amorphous In-Ga-O with In:Ga = 1:2, Ga atom (neighbours O at 1.84, 1.85 and 1.85 Å; nearest metal Ga at 3.14 Å; 1.63 Å from the defect) with the most spin in its sphere at an O vacancy (charge +1; the missing O was bonded to 1 In and 2 Ga; nearest metals Ga at 1.6 Å, In at 1.8 Å, Ga at 2.6 Å, Ga at 3.3 Å and In at 3.4 Å) | LAK on r²SCAN geometries (remark: not checked against measurements; a learned potential made the glass; the isotropic part lacks core polarization; this form is never the stable one in HSE06) | isotropic component of the ⁶⁹Ga hyperfine coupling tensor: 1474 MHz | ⁶⁹Ga principal HFCC (smallest in magnitude): 1404 MHz | ⁶⁹Ga hyperfine coupling Ayy (intermediate-magnitude principal value): 1406 MHz | principal ⁶⁹Ga HFCC (largest in magnitude): 1612 MHz
amorphous Ga-Zn-O with Ga:Zn = 1:5, Ga atom (neighbours O at 1.82, 1.84, 1.87 and 1.90 Å; nearest metal Zn at 2.77 Å; 4.67 Å from the defect) at an O vacancy holding one H (charge 0; as H on metal; the missing O was bonded to 1 Ga and 2 Zn; nearest metals Zn at 1.6 Å, Ga at 1.9 Å, Zn at 1.9 Å, Zn at 3.1 Å and Zn at 3.5 Å) | DFT-r2SCAN (remark: not checked against measurements; a learned potential made the glass; it may ionize in a larger cell; this method's Ga and In couplings were 30 to 70% too small in two measured radicals; the isotropic part lacks core polarization; this form is never the stable one in HSE06) | isotropic component of the ⁶⁹Ga hyperfine coupling tensor: 83.8 MHz | ⁶⁹Ga principal HFCC (smallest in magnitude): 81.1 MHz | ⁶⁹Ga hyperfine coupling Ayy (intermediate-magnitude principal value): 81.2 MHz | principal ⁶⁹Ga HFCC (largest in magnitude): 89.2 MHz
amorphous In-Ga-Zn-O (In:Ga:Zn = 1:2:1), Ga atom (neighbours O at 1.84, 1.89 and 2.14 Å; H at 1.99 Å; nearest metal Zn at 2.73 Å; 1.87 Å from the defect) with the most spin in its sphere at an O vacancy holding one H (charge 0; as H on metal; the missing O was bonded to 2 Ga and 1 Zn; nearest metals Ga at 1.7 Å, Ga at 1.9 Å, Zn at 2.6 Å, Ga at 3.0 Å and Ga at 3.2 Å) | HSE06 on r²SCAN geometries (remark: not checked against measurements; a learned potential made the glass; it may ionize in a larger cell; this method's Ga and In couplings were 30 to 70% too small in two measured radicals; the isotropic part lacks core polarization; this form is never the stable one in HSE06) | isotropic component of the ⁶⁹Ga hyperfine coupling tensor: 3704 MHz | ⁶⁹Ga principal HFCC (smallest in magnitude): 3636 MHz | ⁶⁹Ga hyperfine coupling Ayy (intermediate-magnitude principal value): 3638 MHz | principal ⁶⁹Ga HFCC (largest in magnitude): 3837 MHz
amorphous Ga-Zn oxide (Ga:Zn = 2:1), Ga atom (neighbours O at 1.83, 1.86, 1.87 and 1.88 Å; nearest metal Zn at 3.02 Å; 4.62 Å from the defect) at an O vacancy (charge +1; the missing O was bonded to 2 Ga and 1 Zn; nearest metals Ga at 1.9 Å, Zn at 2.5 Å, Zn at 2.9 Å, Ga at 3.2 Å and Ga at 3.5 Å) | DFT-r2SCAN (remark: not checked against measurements; a learned potential made the glass; this method's Ga and In couplings were 30 to 70% too small in two measured radicals; the isotropic part lacks core polarization; this form is never the stable one in HSE06) | isotropic component of the ⁶⁹Ga hyperfine coupling tensor: 261 MHz | ⁶⁹Ga principal HFCC (smallest in magnitude): 253 MHz | ⁶⁹Ga hyperfine coupling Ayy (intermediate-magnitude principal value): 253 MHz | principal ⁶⁹Ga HFCC (largest in magnitude): 275 MHz
amorphous In-Ga-Zn-O (In:Ga:Zn = 1:1:4), Ga atom (neighbours O at 1.82, 1.84 and 1.88 Å; nearest metal Zn at 2.64 Å; 2.6 Å from the defect) with the most spin in its sphere at an O vacancy holding one H (charge 0; as H on metal; the missing O was bonded to 2 Ga and 2 Zn; nearest metals Ga at 1.8 Å, Zn at 1.8 Å, Zn at 2.5 Å, Ga at 2.6 Å and Zn at 3.3 Å) | DFT-r2SCAN (remark: not checked against measurements; a learned potential made the glass; it may ionize in a larger cell; this method's Ga and In couplings were 30 to 70% too small in two measured radicals; the isotropic part lacks core polarization; this form is never the stable one in HSE06) | isotropic component of the ⁶⁹Ga hyperfine coupling tensor: 1424 MHz | ⁶⁹Ga principal HFCC (smallest in magnitude): 1360 MHz | ⁶⁹Ga hyperfine coupling Ayy (intermediate-magnitude principal value): 1364 MHz | principal ⁶⁹Ga HFCC (largest in magnitude): 1549 MHz
amorphous In-Ga-Zn-O (In:Ga:Zn = 1:4:1), Ga atom (neighbours O at 1.84, 1.86 and 1.87 Å; nearest metal Zn at 2.92 Å; 1.92 Å from the defect) with the most spin in its sphere at an O vacancy holding one H (charge 0; as H on metal; the missing O was bonded to 1 In and 2 Ga; nearest metals Ga at 1.7 Å, Ga at 1.9 Å, In at 2.4 Å, Ga at 3.4 Å and Zn at 3.5 Å) | HSE06 on r²SCAN geometries (remark: not checked against measurements; a learned potential made the glass; it may ionize in a larger cell; this method's Ga and In couplings were 30 to 70% too small in two measured radicals; the isotropic part lacks core polarization; this form is never the stable one in HSE06) | isotropic component of the ⁶⁹Ga hyperfine coupling tensor: 3087 MHz | ⁶⁹Ga principal HFCC (smallest in magnitude): 3010 MHz | ⁶⁹Ga hyperfine coupling Ayy (intermediate-magnitude principal value): 3011 MHz | principal ⁶⁹Ga HFCC (largest in magnitude): 3241 MHz
amorphous Ga-Zn-O with Ga:Zn = 5:1, Ga atom (neighbours O at 1.84, 1.84 and 1.87 Å; nearest metal Ga at 2.69 Å; 3.18 Å from the defect) with the most spin in its sphere at an O vacancy holding one H (charge 0; as H on metal; the missing O was bonded to 3 Ga; nearest metals Ga at 1.5 Å, Ga at 2.9 Å, Ga at 3.1 Å, Ga at 3.2 Å and Ga at 3.3 Å) | LAK on r²SCAN geometries (remark: not checked against measurements; a learned potential made the glass; the isotropic part lacks core polarization; this form is never the stable one in HSE06) | isotropic component of the ⁶⁹Ga hyperfine coupling tensor: 1644 MHz | ⁶⁹Ga principal HFCC (smallest in magnitude): 1568 MHz | ⁶⁹Ga hyperfine coupling Ayy (intermediate-magnitude principal value): 1573 MHz | principal ⁶⁹Ga HFCC (largest in magnitude): 1792 MHz